Simulation summary

Calculations on NbCo$_2$As$_3$ (space group Pnma) with r²SCAN+rVV10 yield a mass per unit volume of 8.19 g/cc, a ΔE vs. competing phases of 157 meV atom⁻¹, a crystal binding energy relative to isolated atoms of 4.59 eV atom⁻¹ and an electronic DOS g(E$_F$) of 0.54 per eV per atom. With r²SCAN, we obtain for Ga5Si (space group P4/mmm) a mass per unit volume of 5.42 g/cc, a ΔE vs. competing phases of 150 meV atom⁻¹, a crystal binding energy relative to isolated atoms of 2.99 eV atom⁻¹ and an electronic DOS g(E$_F$) of 0.39 per eV per atom.